First-principles data

one Zn atom on free-standing graphene with a six-atom hole (one ring) whose 6 rim atoms each carry one F / HSE06+rVV10 on r2SCAN+rVV10 geometries (remark: the same calculation in r2SCAN+rVV10 missed its lab check; a lower state that displaces an atom of the sheet isn't counted; a site away from the opening is lower) / E_ads at the most favorable site, referenced to the isolated atom, positive for binding 0.10 eV / ΔE_min (ref. adatom on pristine sheet) 0.06 eV
diamond cubic silicon, point defect Mo(i), neutral defects at 1e20 cm⁻³ / r2SCAN + T-matrix and Boltzmann transport (remark: this method missed its lab check) / reduction in lattice thermal conductivity at 300 K 58 % / excess thermal resistivity at 300 K 8.5 m K/kW
Rh(211) slab with adsorbed Al(acac)(CH3), acac: acetylacetonate / optB88-vdW//rev-vdW-DF2 (remark: the same calculation in rev-vdW-DF2 missed its lab check) / formation energy taking Al(s), CH4(g), H2O(g) and H2(g) as the reference states 0.94 eV
the gas-phase reaction [ScEt3]2 → 2 ScEt3 / a collision-limit estimate on r2SCAN-D4//PBE0-D3(BJ) (remark: not checked against measurements) / upper-bound log10 k(p→∞) at 200 °C, with k in s⁻¹ -0.2 / upper-bound log10 k(p→∞) at 300 °C, with k in s⁻¹ 3.3 / upper-bound log10 k(p→∞) at 400 °C, with k in s⁻¹ 5.7
a-InGaZnO4 (cooling rate 3 K/ps), O atom (bonded to 1 In and 3 Zn at 1.90 to 2.32 Å), non-defective cell, melt-quench realization 3 / r2SCAN with semicore states (remark: such values missed their lab check; a learned potential made the glass) / C_Q(¹⁷O) -1.40 MHz
second intermediate in the aqueous cleavage of the Si-O bond of Si(CH=CH2)(OH)2-OSiH3 (a cluster model of a low-k film or a silane's monolayer) by HF with H3O⁺, 3 further explicit waters, etchant at 1 mol/L, its parts already together, associative path; at this point: adduct / B3LYP-D4/C-PCM / Si(central)–O(leaving) bond length 1.936 Å / Si–F bond distance (new bond) 1.699 Å / new bond–leaving group bond angle 174 deg
monoclinic hafnium oxide, Si(Hf)–O(i) center, lowest-energy structure taken separately for each charge / DD-r2SCAN (remark: not checked against measurements) / (1+/0) thermodynamic transition level above the valence band edge 1.58 eV / pressure coefficient of the (+1/0) transition level relative to the valence band maximum 39 meV/GPa / linear pressure coefficient of E_CBM − ε(+1/0) -32 meV/GPa
metal-insulator-metal stack (amorphous HfO2, TiN(001) electrodes, O excess of 5.2 atoms/nm²), Ti atom (bonded to 1 F at 1.92 Å and 5 N at 2.08 to 2.17 Å; bonded to the added F; in the electrode's outer plane) at F on O's site (1.9 Å into the amorphous HfO2 from the electrode's outer plane) in a stack / PBEsol ΔSCF on r2SCAN geometries (remark: atoms' shifts narrowly missed their lab check; one small model of the interface; the stack has a lower, rebuilt form) / Ti 2p3/2 core-electron binding energy (CEBE) from the Fermi level, with one-line calibration to experiment 456.28 eV / Ti 2p binding energy shift with respect to the average peak position within the electrode without the defect 0.78 eV / titanium 2p chemical shift excluding final-state screening, referred to the average photoemission line inside the electrode when the defect is not present 0.78 eV / final-state contribution to the Ti 2p core-level shift relative to the mean line inside the electrode without the defect 0.00 eV
AsOF2 → AsOF + F (gas phase) / r2SCAN-D4//ωB97X-D3(BJ) (remark: not checked against measurements) / bond cleavage energy at 0 K 2.68 eV
gas-phase ion-pair formation e⁻ + AcOEt → OAc⁻ + C2H5⁺ + e⁻, parent molecule: ethyl acetate / ωB97M-V//ωB97X-D3(BJ) (remark: not checked against measurements) / thermochemical reaction threshold ΔE(0 K) 8.59 eV
β-Si3N4 (P63/m), O on N's site next to a vacancy of N, charge -1, spin 1/2, on the N site with 3 Si at a mean 1.73 Å and the N site with 3 Si at a mean 1.74 Å, about Cs symmetry, nucleus: Si with 2 N at 1.90 to 1.91 Å and 2 Si at 2.33 Å, with the most spin / PBEsol on HSE06 geometries (remark: the isotropic part lacks core polarization) / isotropic ²⁹Si hyperfine parameter A_iso -218 MHz / ²⁹Si dipolar hyperfine coupling T (A∥ = a_iso + 2T) -66.0 MHz
2H-WSe2 (P63/mmc), Pt on W's site / r2SCAN+rVV10 with HSE06 band edges (remark: such peaks were too low in GaN) / luminescence peak if a centre of charge -1 captures a hole radiatively 0.71 eV
SiHOCH(CH2N(CH3)2)(CH3)* → dmap* + SiH* on Ni(111), dmap: 1-dimethylamino-2-propoxide / RPBE//rev-vdW-DF2 / energy barrier for the surface reaction from the adsorbed initial state 1.17 eV
HfCl4 adsorbed on graphite(0001), molecular adsorbate, areal density 0.77 nm⁻² / RPA@PBEsol//r2SCAN+rVV10 (remark: not checked against measurements) / adsorption energy, negative when adsorption is favourable -0.44 eV
the product complex of the gas-phase abstraction NbCl5 + CH3 → NbCl4 + CH3Cl, doublet / r2SCAN-D4//ωB97X-D3(BJ) (remark: not checked against measurements) / H(298 K) − ΣH(free reactants, 298 K) -57.7 kJ mol⁻¹
oxygen interstitial near the heterointerface of an amorphous Al2O3 film on amorphous InGaZnO4, 0.8 Å into the amorphous InGaZnO4 from interface 1, bonded to 1 O at charge +2, bonded to 1 Al + 1 Ga + 1 Zn at charge -2 / HSE06 (remark: one site in one model; shallow levels aren't counted; includes a wider rearrangement of the stack; the defect moves or rebonds away from this site) / stable charge state q at EF = EV (amorphous InGaZnO4) 2 e / charge state of lowest formation energy at the conduction band minimum of amorphous InGaZnO4 -2 e
H interstitial near the interfaces of Hf0.5Zr0.5O2 on SiO2 on Si(001), d = 1.0 Å into Si from interface 1, upper SiO2/Si(001) face, 2-fold Si coordination for q = +1, 1-fold for q = -1 / HISS (remark: one site in one model; shallow levels aren't counted; its depth differs with its charge) / equilibrium trap charge state with EF at Ev of Si 1 e / defect charge state with the Fermi level at the Si conduction band edge -1 e
(0001) surface of wurtzite CoO bearing 5.7 bridging OH groups per square nanometre, representing cobalt native oxide, MoCl5 adsorbed on a full inhibitor layer of acetic acid (bound by AcOH + OH* → C2H3O2* + H2O; 5.7 per nm²), less one molecule per cell,, 1.40 nm² supercell, gas pressure 10 Pa / transition-state theory on r2SCAN+rVV10 (remark: not checked against measurements; it binds more strongly between the inhibitors; with estimated vibrations) / common logarithm of the fraction of sites occupied by the intact molecule at equilibrium at 400 °C, disregarding reactions -2.8
bare NiAl(110), Cl atom (bonded to Al, and to Al of the surface) of intact adsorbed AlMe2Cl, coverage 1.08 per nm² / RPBE ΔSCF on r2SCAN+rVV10 geometries (remark: not checked against measurements) / core-level Cl 2p3/2 binding-energy shift (relative to Cl bonded to Al in gaseous AlMe2Cl, after adding the adsorbate-free surface's work function) -1.98 eV
a free-standing (111) film of 5 cation layers cut from non-polar orthorhombic (Pbcn) ZrO2, indexed on a 5.0 × 5.6 × 5.2 Å cell, with 2 H2O taken up on each face per 48 Å² cell / LDA on r2SCAN+rVV10 geometries (remark: not checked against measurements; the Pbcn crystal isn't quite a minimum; it may have no barrier to the lower form; only metastable) / energy with respect to the bulk monoclinic (P21/c) phase and isolated H2O at 0 K 229.0 meV per cation
gas-phase ion-pair formation e⁻ + Ir(acac)3 → Ir(acac)2⁺ + acac⁻ + e⁻, acac: acetylacetonato / B2GP-PLYP-D3(BJ)//ωB97X-D3(BJ) (remark: not checked against measurements) / thermochemical reaction threshold ΔE(0 K) 7.61 eV
HfO2 (polar orthorhombic, No. 29) doped with Sc and W on 6.25% and 3.12% of the cation sites respectively, unstressed, disorder represented by a single Hf29Sc2WO64 quasirandom cell / GGA-PBEsol / tr(ε^S)/3 (static, relative) 23.1 / clamped static relative permittivity along a (long axis) 20.4 / κ along b (static, fixed strain) 25.6 / static dielectric constant along the polar c axis at fixed strain 23.4
SrTiO3/CaHfO3 superlattice (perovskite structure, (111) orientation), unstressed stack of alternating 1- and 1-cation-plane slabs, Pc / r2SCAN+rVV10 (remark: not checked against measurements) / effective coordination number of Ca 7.3 / maximum Ca displacement from the ideal position 0.26 Å / mean distance between hafnium and its coordinating neighbours 2.069 Å / shortest nearest-neighbour bond length at Hf sites 2.062 Å / effective coordination number of Hf 6 / maximum Hf displacement from the ideal position 0.03 Å
an O vacancy in amorphous In-Zn oxide (In:Zn = 2:1), mean over 7 sites with 3 In around the O site, Fermi level at the conduction band minimum, against ½O2 / HSE06 (remark: a learned potential made the glass; not checked against measurements; some of its traps are shallow in r2SCAN, and may ionise in a larger cell) / energy of formation for charge state 0 2.95 eV
freestanding Hf0.5Zr0.5O2 membrane with (101) faces and 6 cation layers, derived from the tetragonal P42/nmc polymorph, indexed on a 3.6 × 3.6 × 5.2 Å cell, Hf and Zr in alternate planes, bare, doped with 2 N for O and 1 O vacancy per 45 Å² cell, dopants in the second cation layer / r2SCAN+rVV10 (remark: this method missed its lab check; the doped film is only metastable; the doped film is only metastable with the dopants in the middle) / seg. energy w.r.t. film centre (negative = favourable) -0.590 eV per N
amorphous Ga2O3, Ga atom (bonded to 5 O; 3.86 Å from the defect) at an O vacancy holding one H (charge -1; as H on metal; the missing O was bonded to 4 Ga; nearest metals Ga at 1.2 Å, Ga at 1.5 Å, Ga at 3.2 Å, Ga at 3.4 Å and Ga at 3.4 Å) / r²SCAN (remark: such values missed their lab check; a learned potential made the glass; metals trap two of the electrons, and in HSE06 such forms are almost never as stable as charge +1) / ⁷¹Ga quadrupolar coupling constant C_Q 14.2 MHz / EFG asymmetry parameter η 0.74
a-In-Zn-O (cation ratio In:Zn = 1:1), O atom (neighbours Zn at 2.02 Å (which has 4 O), Zn at 2.02 Å (4 O), Zn at 2.06 Å (4 O), In at 2.14 Å (4 O); 2.36 Å from the defect) at an O vacancy (charge +1; the missing O was bonded to 2 In and 2 Zn; nearest metals Zn at 1.9 Å, In at 2.0 Å, In at 2.1 Å, Zn at 2.3 Å and Zn at 3.1 Å) / r²SCAN (remark: a learned potential made the glass; it may ionize in a larger cell; this form is never the stable one in HSE06) / l = 0 component of the spin population in the atom's PAW augmentation sphere 0.006 electrons / p contribution to the atom's net spin in its projector augmented-wave (PAW) sphere 0.042 electrons
amorphous Ga-Zn oxide (Ga:Zn = 1:2), O atom (neighbours Ga at 1.87 Å (which has 4 O), Zn at 2.01 Å (4 O), Zn at 2.03 Å (5 O), Zn at 2.36 Å (4 O); 2.66 Å from the defect) at interstitial H (charge 0; as H on metal; nearest metals Zn at 1.6 Å, Zn at 1.7 Å, Ga at 2.6 Å, Zn at 2.7 Å and Zn at 2.9 Å) / LAK on r2SCAN geometries (remark: a learned potential made the glass; the structure isn't a minimum in HSE06; this form is never the stable one in HSE06) / l = 0 component of the spin population in the atom's PAW augmentation sphere 0.003 electrons / p contribution to the atom's net spin in its projector augmented-wave (PAW) sphere 0.073 electrons
gas-phase dissociation P(tBu)Cl2 → P(tBu)Cl + Cl / CCSD(T)//ωB97X-D3(BJ) (remark: not checked against measurements) / bond cleavage energy at 0 K 3.45 eV
the Σ43 (335)[1-10] symmetric tilt grain boundary in CsCl-type IrAl / GGA-PBEsol (remark: not checked against measurements) / work of separation 3.69 J/m²
a Si vacancy near the interface of Si4O5N2 on Si(001), 5.0 Å into the Si from interface 2, at a site bonded to 4 Si / HSE06 (remark: one site in one model; the defect moves or rebonds away from this site; a nearby site is lower; a lower state of another sort isn't counted; this method missed its lab check; includes rebonding) / vertical (Franck–Condon) transition level from charge state 0 to -1, above EV of Si 1.34 eV / vertical (Franck–Condon) transition level from charge state -1 to 0, above EV of Si 1.05 eV / configuration coordinate displacement ΔQ for the 0/-1 transition 13.0 amu^½ Å
the gas-phase dissociation Mo(allyl)2 → Mo(allyl) + allyl / r2SCAN-D4//ωB97X-D3(BJ) (remark: not checked against measurements; a ground state's spin is unsure) / bond cleavage energy at 0 K 3.04 eV